Simulation summary

Within r2SCAN, ordered Mg0.5Cd0.5Te (P-4m2, No. 115) is found to have a m_e* of 0.15 m_0.
MgNi2Zn3Si2 (P3m1, No. 156) was studied in OFR2 (remark: doubtful: it includes the strain energy of another functional's geometry), where its ΔH_f equals -0.23 eV per atom.
Zr3Co8In (P3m1) (spins ferromagnetic) was studied in PBEsol, where its net spin moment equals 0.37 Bohr magnetons per atom.
Within r2SCAN, La2ZnPtO6 (P21/c) is found to have an average volume per atom of 12.7 Å^3/atom.
Pt3Ni5 (I-4m2) was studied in PBEsol, where its DOS near E_F (about ±0.2 eV) equals 1.610 states/eV per atom, its spin polarization near E_F equals -52.53 %, its shear modulus (VRH average) equals 96.89 GPa, its Young's modulus (Voigt–Reuss–Hill average) equals 256.2 GPa, its elastic modulus C11 equals 315.7 GPa and its elastic modulus C12 equals 207.8 GPa.
Within r2SCAN, Ta2Cr3C2N3 (P3m1, No. 156) (under biaxial strain of -1.5% in the (0001) plane) is found to have a DOS near E_F (about ±0.2 eV) of 0.228 states/eV per atom, a strain energy per atom of 10.26 meV/atom and an average in-plane normal stress (+ tensile, − compressive) of -11.73 GPa.
Within LDA, HfAuCuIn (F-43m, No. 216) is found to have an average volume per atom of 16.8 Å^3/atom.
Within r2SCAN, RuCu5Al4 (P3m1, No. 156) is found to have a density ρ of 6.564 g/cm³, an average distance from each atom to its closest neighbor of 2.572 Å, a cell parameter a of 2.688 Å, a lattice parameter c of 21.29 Å and an average Ru-site bond length (12 nearest neighbors) of 2.666 Å.
LiCd2GaTe4 (I-42m, No. 121) (fixed LiCd2InTe4 cell) was studied in DD-r2SCANH, where its calculated smallest direct gap equals 2.171 eV.
Xe (Im-3m, No. 229) was studied in DSH, where its calculated bandgap energy equals 10.31 eV. In the lab, Xe (solid) shows a band gap of 9.3 eV (solid, at zero pressure).
Hf6NO (R-3) (at 3 GPa) was studied in PBEsol, where its average volume per atom equals 16.6 Å^3/atom.
Within r2SCAN, Pd2CdIn5 (Amm2, No. 38) (at 2 gigapascals) is found to have a largest Cd–ligand distance in the first coordination shell of 2.861 Å and a (V − V_0)/V_0 of -2.885 %.
Within PET-OMat-S (machine-learned potential), Nb4V2Mo3 (P-3m1, No. 164) is found to have an average volume per atom of 16.4 Å^3/atom.
MgPd6Ga (P4/mmm) was studied in PBEsol, where its softest optical mode frequency at q = 0 (negative if unstable) equals 89.24 cm⁻¹.
In8P3Sb5 (Cm) (Cm order with 42% unlike pairs) was studied in MS-B86bl, where its calculated bandgap energy equals 0.00 eV.
Within PBEsol, CaPbSn2O6 (Fm-3m, No. 225) (remark: doubtful) is found to have a harmonic mean of the directional hole effective masses of 1.162 m_0.
Zn3Se2Te (I-4m2) (+2% uniaxial strain along [100]) was studied in PBEsol, where its m_e* equals 0.08 m_0.
MgInSnSb (P4mm, No. 99) (fixed MgInSnBi cell) was studied in r2SCAN (remark: doubtful), where its DOS near E_F (about ±0.2 eV) equals 0.340 states/eV per atom.
URuIn5 (P4/mmm, No. 123) was studied in optB86b-vdW (remark: not the ground state), where its DOS near E_F (about ±0.2 eV) equals 1.043 states/eV per atom, its spin polarization near E_F equals 44.69 % and its maximum spin magnetic moment on a single atom equals 2.124 Bohr magnetons.
Within PBEsol+D3(BJ), C5N4 (R3c, No. 161) (at 1 gigapascals) is found to have a calculated bandgap energy of 5.28 eV.
Within PBEsol, Ba3PbO5 (P-43m, No. 215) (remark: doubtful: the cell is unstable against strain in DFT) is found to have an elastic modulus C11 of 78.00 GPa, an elastic modulus C12 of 63.32 GPa and an elastic modulus C44 of -10.01 GPa.
Within EAM (force field), FePd8 (I4/mmm, No. 139) is found to have a softest optical mode frequency at q = 0 (negative if unstable) of 105.0 cm⁻¹.
Within r2SCAN, ScIrRu2 (P4/mmm, No. 123) is found to have an average volume per atom of 14.9 Å^3/atom.
Be4Mg2SeTe5 (Cm, No. 8) (at 3 gigapascals) was studied in HSE06, where its calculated bandgap energy equals 2.81 eV.